First-principles data

Formula	Symmetry	Theory	Result
Ba₂SH₂	#164	SevenNet-0 (machine-learned potential)	shear modulus (Hill average) 13.68 GPa; Young's modulus (Hill average) 35.36 GPa; elastic constant C11 42.74 GPa; elastic constant C12 16.15 GPa; elastic constant C13 22.43 GPa; elastic constant C33 50.57 GPa
MoWTi₆C₄	#160	SevenNet-l3i5 (machine-learned potential)	lowest optical phonon at the zone centre (negative if imaginary) 141.0 cm⁻¹